intermetallic Y$_3$Pd$_2$ in R-3, relaxed using the r2SCAN functional
functional: PBEsol + Boltzmann transport with a constant mean free path
remark: the same calculation in r2SCAN missed its lab check; a lower, magnetic state may exist
apparent carrier density from the size of the mean Hall coefficient at 295 K: 6.61 ×10²² cm⁻³
Hall mobility at 295 K per nm of mean free path: 0.355 cm²/(V s)

lanthanum ruthenium phosphide LaRu$_4$P$_{12}$ in Im-3, relaxed using the r2SCAN functional
functional: r²SCAN + SOC + Boltzmann transport with a constant mean free path
remark: the same calculation in r2SCAN missed its lab check
apparent carrier density from the size of the mean Hall coefficient at 295 K: 3.66 ×10²² cm⁻³
Hall mobility at 295 K per nm of mean free path: 0.337 cm²/(V s)

K (potassium) in Im-3m, relaxed using the r2SCAN functional
functional: PBEsol + Boltzmann transport with a constant mean free path
remark: the same calculation in r2SCAN missed its lab check
apparent carrier density from the size of the mean Hall coefficient at 295 K: 1.31 ×10²² cm⁻³
Hall mobility at 295 K per nm of mean free path: 2.09 cm²/(V s)

cesium copper selenide CsCu$_4$Se$_3$ in P4/mmm, relaxed using the r2SCAN functional
functional: LAK + Boltzmann transport with a constant mean free path
remark: the same calculation in r2SCAN missed its lab check; so anisotropic that a polycrystal's value can lie far from the mean
apparent carrier density from the size of the mean Hall coefficient at 295 K: 0.587 ×10²² cm⁻³
Hall mobility at 295 K per nm of mean free path: 3.20 cm²/(V s)

lutetium nickel germanide LuNiGe in Pnma, relaxed using the r2SCAN functional, b the shortest axis and c the longest
functional: PBEsol + Boltzmann transport with a constant mean free path
remark: the same calculation in r2SCAN missed its lab check; so anisotropic that a polycrystal's value can lie far from the mean
apparent carrier density from the size of the mean Hall coefficient at 295 K: 2.62 ×10²² cm⁻³
Hall mobility at 295 K per nm of mean free path: 1.49 cm²/(V s)

intermetallic NbAu$_2$ in P6/mmm, relaxed using the r2SCAN functional
functional: PBEsol + Boltzmann transport with a constant mean free path
remark: the same calculation in r2SCAN missed its lab check; the lattice has imaginary phonons at 295 K in one or more functionals; so anisotropic that a polycrystal's value can lie far from the mean
apparent carrier density from the size of the mean Hall coefficient at 295 K: 1.78 ×10²² cm⁻³
Hall mobility at 295 K per nm of mean free path: 2.07 cm²/(V s)

Zr$_5$Sb$_3$S in P6$_3$/mcm, relaxed using the r2SCAN functional
functional: r²SCAN + Boltzmann transport with a constant mean free path
remark: this method missed its lab check; so anisotropic that a polycrystal's value can lie far from the mean
apparent carrier density from the size of the mean Hall coefficient at 295 K: 0.896 ×10²² cm⁻³
Hall mobility at 295 K per nm of mean free path: 2.93 cm²/(V s)

strontium palladium silicide SrPd$_2$Si$_2$ in I4/mmm, relaxed using the r2SCAN functional
functional: LAK + Boltzmann transport with a constant mean free path
remark: the same calculation in r2SCAN missed its lab check
apparent carrier density from the size of the mean Hall coefficient at 295 K: 16.4 ×10²² cm⁻³
Hall mobility at 295 K per nm of mean free path: 0.343 cm²/(V s)

Bi2Te3-type indium(III) telluride, relaxed using the r2SCAN functional
functional: r²SCAN + SOC + Boltzmann transport with a constant mean free path
remark: the same calculation in r2SCAN missed its lab check; without dispersion, so weakly bound layers or chains may lie too far apart; so anisotropic that a polycrystal's value can lie far from the mean
apparent carrier density from the size of the mean Hall coefficient at 295 K: 0.747 ×10²² cm⁻³
Hall mobility at 295 K per nm of mean free path: 1.46 cm²/(V s)

niobium iridium silicide NbIrSi in Pnma, relaxed using the r2SCAN functional, b the shortest axis and c the longest
functional: PBEsol + Boltzmann transport with a constant mean free path
remark: the same calculation in r2SCAN missed its lab check
apparent carrier density from the size of the mean Hall coefficient at 295 K: 2.31 ×10²² cm⁻³
Hall mobility at 295 K per nm of mean free path: 0.606 cm²/(V s)

intermetallic Y$_3$Cu$_4$Sn$_4$ in Immm, crystal structure from r²SCAN, cell edges a, b, c in order of increasing length
functional: r²SCAN + SOC + Boltzmann transport with a constant mean free path
remark: the same calculation in r2SCAN missed its lab check; so anisotropic that a polycrystal's value can lie far from the mean
apparent carrier density from the size of the mean Hall coefficient at 295 K: 0.570 ×10²² cm⁻³
Hall mobility at 295 K per nm of mean free path: 3.24 cm²/(V s)

CrB-type YGe, structure optimized with r2SCAN, axes chosen so that b > a > c
functional: LAK + Boltzmann transport with a constant mean free path
remark: the same calculation in r2SCAN missed its lab check; so anisotropic that a polycrystal's value can lie far from the mean
apparent carrier density from the size of the mean Hall coefficient at 295 K: 2.22 ×10²² cm⁻³
Hall mobility at 295 K per nm of mean free path: 1.53 cm²/(V s)

CaIr2Ge2 in I4/mmm, r2SCAN structure
functional: r²SCAN + SOC + Boltzmann transport with a constant mean free path
remark: the same calculation in r2SCAN missed its lab check
apparent carrier density from the size of the mean Hall coefficient at 295 K: 10.7 ×10²² cm⁻³
Hall mobility at 295 K per nm of mean free path: 0.298 cm²/(V s)

L12 lanthanum tristannide in Pm-3m, relaxed using the r2SCAN functional
functional: PBEsol + Boltzmann transport with a constant mean free path
remark: the same calculation in r2SCAN missed its lab check
apparent carrier density from the size of the mean Hall coefficient at 295 K: 23.1 ×10²² cm⁻³
Hall mobility at 295 K per nm of mean free path: 0.279 cm²/(V s)

intermetallic Hf$_2$Cd in I4/mmm, relaxed using the r2SCAN functional
functional: HSE06 + Boltzmann transport with a constant mean free path
remark: the same calculation in r2SCAN missed its lab check
apparent carrier density from the size of the mean Hall coefficient at 295 K: 1.02 ×10²² cm⁻³
Hall mobility at 295 K per nm of mean free path: 2.97 cm²/(V s)

intermetallic Zr$_2$Au in I4/mmm, relaxed using the r2SCAN functional
functional: LAK + Boltzmann transport with a constant mean free path
remark: the same calculation in r2SCAN missed its lab check; the lattice has imaginary phonons at 295 K in one or more functionals
apparent carrier density from the size of the mean Hall coefficient at 295 K: 1.30 ×10²² cm⁻³
Hall mobility at 295 K per nm of mean free path: 2.34 cm²/(V s)